Computed values

| formula | space group | system | theory | remark | result |
|---|---|---|---|---|---|
| two-atom system of uncharged Sc and Pb in free space | - | lowest-lying state found, unrestricted orbitals | scalar-relativistic r2SCAN | - | net number of unpaired spins (1.3 Å apart) 1; net number of unpaired spins (1.4 Å apart) 1; net number of unpaired spins (1.5 Å apart) 1; net number of unpaired spins (1.6 Å apart) 1; net number of unpaired spins (1.8 Å apart) 1; net number of unpaired spins (2 Å apart) 1 |
| P21/c monoclinic phase of ZrO₂ with Y dopants at 6.25% of cation sites and charge-neutralizing O vacancies at 1.56% of sites | - | polar-phase (001) in-plane lattice, ε_∥ = -2%, this phase in its lowest-energy epitaxial orientation, single quasirandom Zr₃₀Y₂O₆₃ supercell | HSE06 on r2SCAN+rVV10 geometries | not checked against measurements | energy relative to the polar Pca21 film -35.3 meV per formula unit |
| the gas-phase reaction ZnMe(acac) → Zn(acac) + Me | - | acac: acetylacetonato | PBE0-D3(BJ) | - | Zn-C distance to the leaving ligand in the reactant 1.929 Å; total Wiberg-Mayer bond order to the leaving ligand 0.66; relaxed force constant of the bond that breaks 228 N/m; Bader charge on the leaving ligand in the reactant -0.38 e; electronic dissociation energy to unrelaxed fragments 350 kJ/mol |
| 4H-SiC | P63mc | vacancy of Si next to interstitial H, 4H polytype, charge -3, Cs symmetry, local vibrational mode: the 3rd highest of 3 found about its light atoms, a bend or wag of H across its bond to C | HSE06 at r2SCAN's lattice | further local modes may be missing | harmonic wavenumber 1029 cm-1 |
| unsupported 6-cation-layer HfO₂ (010) slab cleaved from the monoclinic P21/c phase | - | after adsorption of 2 H₂O per 26 Å² on each of the two surfaces | LDA on r2SCAN+rVV10 geometries | not checked against measurements; sensitive to the arrangement of H | magnitude of the difference between its faces' vacuum levels 0.00 eV |
| alpha-GaN | - | Ni interstitial (Niᵢ), charge +1, spin 1/2, about Cs symmetry, nucleus: Ni with 3 N at 1.92 to 1.98 Å and 6 Ga at 2.31 to 2.46 Å, part of the defect and with the most spin | HSE06 | transition-metal guests' couplings missed their lab check; much of the isotropic part may be the PAW potential's error; the orbital term is left out, and may be large | isotropic ⁶¹Ni hyperfine coupling a 64.4 MHz |
| WCl₅ adsorbed on the amorphous InGaZnO₄ surface carrying 6.9 OH per square nanometre | - | adsorbed without dissociation, 0.86/nm² | r2SCAN+rVV10 | one small patch, and a learned potential made the glass; the surface is metastable, as it has a lower form; a bond of the surface opens | shortest bond from adsorbate Cl to surface In 2.53 Å; shortest bond from adsorbate W to surface O 1.78 Å; shortest hydrogen bond (O-H···Cl, from the surface's H to the acceptor) 2.27 Å; largest change in W-Cl bond length on adsorption 0.291 Å |
| cyclo[CH₂CH₂CH₂CHCHCH](ads) on Ni(111) | - | - | optB88-vdW//rev-vdW-DF2 | the same calculation in rev-vdW-DF2 missed its lab check | formation energy (against CH4(g) and H2(g)) 4.32 eV |
| SiClCH₃* → CH₃* + SiCl* on Ru(0001) | - | - | rev-vdW-DF2 | - | C-Si distance in the transition state (breaking bond) 2.30 Å; magnitude of the transition state's imaginary frequency (rigid slab) 179 cm-1; net Bader charge on the adsorbate in the transition state 0.25 e; zero-point correction to the forward barrier -0.04 eV |
| beta-Si₃N₄ | - | Si vacancy (VSi), charge -1, spin 1/2, about C1 symmetry, nucleus: N with 3 Si at 1.74 to 1.75 Å, 2.59 Å from the atom with the most spin | r2SCAN on HSE06 geometries | - | quadrupole coupling eQVzz/h of ¹⁴N -1.78 MHz; net spin on the atom (in its Voronoi cell) 0.103 electrons |
| Co at the coincidence interface of Cu(001) with TiN(001) | - | substituting on the most compressed Cu site, one solute atom per 0.83 nm², matched at 13:9 surface cells, rotated by 33.7°, TiN strained by 1.5% and 1.5% | r2SCAN | not checked against measurements; an idealized interface, with no sites tried inside the TiN | segregation energy from a substitutional site in bulk Cu (negative if bound) 0.05 eV |
| surface reaction NH₃(ads) + F(ads) → NH₂(ads) + HF(ads) on Si-terminated C49 TiSi₂(021) (a < c < b setting) | - | - | harmonic transition-state theory on RPBE//rev-vdW-DF2 | - | log10 of the forward rate constant in s⁻¹ (200 °C, per site at unit coverages) 5.7; log10 of the forward rate constant in s⁻¹ (300 °C, per site at unit coverages) 7.0; log10 of the forward rate constant in s⁻¹ (400 °C, per site at unit coverages) 7.9; log10 of the backward rate constant in s⁻¹ (300 °C, per site at unit coverages) 8.2 |
| bcc Mo(211) with 8.2 N atoms per nm², deposited at random and annealed | - | mean of 2 samples, 146 Å² surface cell | r2SCAN | - | mean Mo-N bond length between added atoms and the substrate 2.02 Å |
| gaseous POCl⁻ | - | doublet, anion of: chlorooxophosphorus | ωB97X-D3(BJ) | - | P-O distance 1.508 Å; P-Cl distance 2.267 Å; Cl-P-O angle 107 degrees |
| methyl-terminated amorphous SiO₂ with residual OH (2.8 Si-CH₃ and 1.4 OH per nm²), a model of SiOCH | - | (ethylcyclopentadienyl)(pyrrolyl)ruthenium adsorbed on a full inhibitor layer of acetic acid (bound by AcOH + OH* → C2H3O2* + H2O; 0.7 per nm²), 1.45 nm² supercell, gas pressure 10 Pa | transition-state theory on HSE06-D3(BJ)//r2SCAN+rVV10 | not checked against measurements; one patch of a glass that a learned potential made; the slab may have a lower form; with estimated vibrations | log10 of the equilibrium fractional coverage by the intact molecule, ignoring reactions (250 °C) -7.6 |
| AlN(10-10) with one OH on each surface Al atom and one H on each surface N atom | - | Si atom (in C3H9Si; bonded to 3 C, and to O of the surface) of the adsorbed product of the step O-H* + SiMe3(NMe2) → O-SiMe3* + HNMe2, surface concentration Γ = 1.08 nm⁻² | HSE06 ΔSCF on r2SCAN+rVV10 geometries | its lab check passed, but had no case like this; the surface is metastable, as it has a lower form; the product may have lower forms | core-level Si 2p3/2 binding energy (from the vacuum level of the adsorbate-free surface, calibrated to one measured line) 105.50 eV |
| parallel-stacked bilayer GaSe halfway between the AbbA BccB and AbbA CaaC stackings | - | sites labeled bottom to top, uppercase for anions and lowercase for cations | LDA | not checked against measurements | energy relative to AbbA BccB stacking 14.63 meV per unit cell; interlayer spacing between the facing atomic planes 3.240 Å |
| wurtzite GaN co-doped with Zn (8.33% of cation sites) and Si (8.33% of cation sites) | - | zero external stress, random alloy modelled by one Ga₄₀Zn₄Si₄N₄₈ SQS | r2SCAN+rVV10 | not checked against measurements | static permittivity perpendicular to c (at fixed strain) 9.79; static permittivity along c (at fixed strain) 10.88 |
| gaseous GeMeBr | - | name: bromo(methyl)germanium | B2GP-PLYP-D3(BJ)//ωB97X-D3(BJ) | not checked against measurements | vertical ionization energy 8.94 eV; adiabatic ionization energy 8.60 eV; vertical electron affinity 0.90 eV; adiabatic electron affinity 1.09 eV; anion vertical detachment energy 1.23 eV |
| zircon-type ZrSiO₄ | - | Zr vacancy (VZr), energetically preferred configuration in each charge state | HSE06 | a doubtful state; not checked against measurements | transition level above valence band (-2/-4) 2.08 eV |
| a single Ru adatom on Co(0001) with Mg in a quarter of its top layer | - | - | transition-state theory on RPBE | not checked against measurements; the added element's arrangement is assumed | rate per path of hopping in the easiest direction (25 °C) 9.9e-09 s⁻¹; rate per path of hopping in the easiest direction (100 °C) 0.00013 s⁻¹; rate per path of hopping in the easiest direction (250 °C) 6.8 s⁻¹; rate per path of hopping in the easiest direction (400 °C) 2800 s⁻¹ |
| an N dangling bond (backed by three Ga) near the interface of Al2O3 on Al0.25Ga0.75N(0001) | - | 1.2 Å into the Al0.25Ga0.75N from interface 2, the N face, (000-1), of Al0.25Ga0.75N against Al2O3, Fermi level at the VBM of Al0.25Ga0.75N, against H2 molecules | r2SCAN | one site in one model; not checked against measurements | formation energy from the H-passivated site (charge 0) 2.43 eV; formation energy from the H-passivated site (charge -1) 3.42 eV |
| Si(001)-2x1 with a chemisorbed H layer | - | band of the Ge-H stretch of GeH bonded to three Si (one mode per cell) at the reacting site after the step H* + H* → H2(g) (with one atom from each of two neighbouring top atoms that aren't dimerised (SiH-H and GeH-H); each site atom also has an outer H), 2.4 nm² supercell | r2SCAN+rVV10 | the product may have lower forms | harmonic wavenumber 2070 cm-1; anharmonic wavenumber (Morse estimate) 1991 cm-1; harmonic wavenumber with D in place of H 1474 cm-1 |
| wurtzite Ga₀.₇₅Sc₀.₂₅N containing 4.17 at.% indium relative to total cations | - | zero stress, one Ga₃₄Sc₁₂In₂N₄₈ special quasirandom structure (SQS), single-domain | HSE06 | not checked against measurements | elastic constant C11 301 GPa; elastic constant C12 137 GPa; elastic constant C13 117 GPa; elastic constant C33 268 GPa; elastic constant C44 83 GPa |
| Ru_1 on Rh(110) | - | - | RPBE | the same calculation in r2SCAN+rVV10 missed its lab check on barriers; functionals disagree on its spin | hopping diffusion barrier in the easiest direction 0.505 eV; hopping diffusion barrier in the second easiest direction 1.410 eV; barrier for exchange with a surface atom 0.644 eV |
| bare W(110) | - | isopropoxodimethylaluminium adsorbed on a full inhibitor layer of aniline (bound by aniline → C6H6N* + ½ H2; 2.0 per nm²), less one molecule per cell,, 1.48 nm² cell | transition-state theory on r2SCAN+rVV10 | not checked against measurements; with estimated vibrations | Arrhenius activation energy of molecular desorption (250 °C) 2.71 eV; log10 of the prefactor of molecular desorption in s⁻¹ (250 °C) 19.9; log10 of the rate constant of molecular desorption in s⁻¹ (150 °C) -12.4; log10 of the rate constant of molecular desorption in s⁻¹ (250 °C) -6.2; log10 of the rate constant of molecular desorption in s⁻¹ (350 °C) -2.1 |
| gaseous HfCl3(NCO)⁺ | - | doublet, cation of: trichloro(isocyanato)hafnium | ωB97X-D3(BJ) | - | highest Hirshfeld spin population on one Cl atom 0.05; Hirshfeld spin population on the isocyanato ligand 0.93 |
| a free-standing (100) film of 8 cation layers cut from tetragonal (P42/nmc) Hf0.5Zr0.5O2 | - | indexed on a 3.6 × 3.6 × 5.2 Å cell, Hf and Zr in alternate planes, with 1 × (O replaced by 2 F) on each face per 37 Å² cell | one-shot HSE06 on r2SCAN+rVV10 orbitals and geometries | not checked against measurements; it may have no barrier to the lower form; only metastable; the k-mesh can miss a band edge | electron affinity (from the bulk band edge, mean of both faces) 3.06 eV |
| Ir(hfac)(CO)2 adsorbed on Ir(111) | - | hfac: hexafluoroacetylacetonate | optB88-vdW//rev-vdW-DF2 | the same calculation in rev-vdW-DF2 missed its lab check on binding energies | harmonic free energy of adsorption at 10 Pa (200 °C) -1.34 eV; harmonic free energy of adsorption at 10 Pa (300 °C) -1.02 eV; harmonic free energy of adsorption at 10 Pa (400 °C) -0.70 eV |
| hexagonal LuPtSn | P-62m | at the r2SCAN equilibrium geometry | r2SCAN + Boltzmann transport with a constant relaxation time | this method missed its lab check on Hall coefficients for a constant mean free path; so anisotropic that a polycrystal's value can lie far from the mean | ordinary weak-field Hall coefficient at 295 K (negative if electron-like) (field along a) 4.14 ×10⁻¹⁰ m³/C; ordinary weak-field Hall coefficient at 295 K (negative if electron-like) (field along c) 36.8 ×10⁻¹⁰ m³/C; ordinary weak-field Hall coefficient at 295 K (negative if electron-like) (averaged over directions) 15.0 ×10⁻¹⁰ m³/C |
| antiparallel bilayer of CdI2-type CaCl2 on InSe in AbbA CbA stacking | - | stacking sequence read from the bottom up, capital letters denote anions, lattice-matched by strain | HSE06-D3(BJ) on r2SCAN+rVV10 geometries | not checked against measurements | electrostatic potential step (vacuum above minus below) 98.3 mV |
| two-atom system of uncharged B and Mo in free space | - | lowest potential curve found, separated-atom asymptote set to zero | scalar-relativistic LDA | not checked against measurements | interaction energy (0.4 Å apart) 860.1 eV; interaction energy (0.45 Å apart) 620.1 eV; interaction energy (0.5 Å apart) 458.2 eV; interaction energy (0.6 Å apart) 264.1 eV; interaction energy (0.7 Å apart) 156.5 eV; interaction energy (0.8 Å apart) 92.10 eV |